Simulation summary

Q: What does r2SCAN+rVV10 give for a shorted FeCAP made of (001)-oriented Pca21 Hf0.5Zr0.5O2 and W(110) electrodes (8 cation planes thick, ordered alloy, epitaxially strained bcc W, ideally abrupt interfaces, single polar domain, polarization with cubic fluorite as zero, directed toward the top, extra O atom between bottom-counted cation planes 5 and 6, one per 79 Å², neutral) (remark: not checked against measurements)?
A: The electrons transferred from defect to bottom-electrode atoms (Bader) is -0.13, the defect-induced change in total Bader electron population of the top electrode's host atoms is -0.45 and the Bader charge of the added O is -1.28 e.

Task: estimate the r2SCAN+rVV10 result for a shorted FeCAP made of (001)-oriented Pca21 Hf0.5Zr0.5O2 and Hf(0001) electrodes (8 cation planes thick, ordered alloy, hcp Hf strained to fit the film, abrupt single-domain model, polarization counted from cubic fluorite, polarized from bottom to top, with one O moved from the film's outermost layer into the electrode at the bottom interface, one per 79 Å², neutral cell) (remark: not checked against measurements; the electrode is strained by up to 5.1%).
Answer: electrons transferred from defect to bottom-electrode atoms (Bader) -0.41, defect-induced change in total Bader electron population of the top electrode's host atoms -0.10, Q_Bader (moved O) -1.47 e and z-depth of the moved O relative to the electrode's first metal plane (positive into the electrode) 1.23 angstrom

Task: estimate the r2SCAN+rVV10 result for a slab of Pca2_1 HfO2(001) in contact on both sides with the Co face of short-circuited CoSi2(001) electrodes (8 cation planes thick, fluorite-type CoSi2 strained to fit the film, abrupt single-domain model, polarization counted from cubic fluorite, polarized from bottom to top, with one O moved from the film's outermost layer into the electrode at the top interface, one per 52 Å², neutral cell) (remark: not checked against measurements; the electrode is strained by up to 5.6%).
Answer: electrons transferred from defect to bottom-electrode atoms (Bader) 0.08, defect-induced change in total Bader electron population of the top electrode's host atoms -0.84, Q_Bader (moved O) -1.58 e and z-depth of the moved O relative to the electrode's first metal plane (positive into the electrode) 2.73 angstrom